MnFe₂Sn₃ (221) (Cmmm)
functional: r2SCAN
surface energy: 1.1 J/m2

HfCuGa (0001) (P6₃mc)
functional: r2SCAN
surface energy: 2.1 J/m2

Mo₅B₆ (081) (Cmmm)
functional: r2SCAN
surface energy: 2.4 J/m2

Mn2Co3Al (P-3m1), (11-20) surface
functional: r2SCAN
surface energy: 2.4 J/m2

Mn₃Se₂S₄ (302) (P2₁/c)
functional: r2SCAN
remark: perhaps lowered by a distortion
surface energy: 0.5 J/m2

ScMn2B2 (I4/mmm), (103) surface
functional: r2SCAN
surface energy: 2.3 J/m2

La8Ge5Te (I-4), (101) surface
functional: r2SCAN
surface energy: 0.9 J/m2

Au₂O₃ (111) (Fdd2)
functional: r2SCAN
remark: may be polar
surface energy: 0.9 J/m2

BaScO₃ (100) (Pm3̄m)
functional: r2SCAN
surface energy: 0.9 J/m2

LiSnSe₂ (010) (Cm)
functional: r2SCAN+rVV10
surface energy: 0.5 J/m2

chalcopyrite-type ZnGeP₂ (100)
functional: r2SCAN
surface energy: 1.0 J/m2

NH₄HCO₂ (111̄) (Pc)
functional: r2SCAN+rVV10
surface energy: 0.3 J/m2

HfVMo (Imma), (013) surface
functional: r2SCAN
surface energy: 2.6 J/m2

Ta₃NiB₃ (112) (Cmcm), spin-restricted
functional: r2SCAN
surface energy: 3.7 J/m2

Ta₅Ge₃ (114) (I4/mcm)
functional: r2SCAN
surface energy: 2.2 J/m2

FeSbS (010) (P2₁/c), spin-restricted
functional: r2SCAN
surface energy: 1.0 J/m2

CaPd₃O₄ (221) (Pm3̄n)
functional: r2SCAN
surface energy: 1.6 J/m2

ZrFe5Si3 (P63/m), (11-20) surface
functional: r2SCAN
surface energy: 2.2 J/m2

Hf₅Si₃ (101̄2) (P6₃/mcm)
functional: r2SCAN
surface energy: 2.0 J/m2

MgZr₃O (011) (Cmcm)
functional: r2SCAN
surface energy: 1.7 J/m2

half-Heusler ScPdSb (210)
functional: r2SCAN
surface energy: 1.4 J/m2

LaBi2O4Br (P4/mmm), (001) surface
functional: r2SCAN
surface energy: 0.3 J/m2

Pb₂Ti₄O₉F₂ (101̄) (C2/m)
functional: r2SCAN+rVV10
surface energy: 0.8 J/m2

CdAs2 (I4122), (100) surface
functional: r2SCAN
surface energy: 0.5 J/m2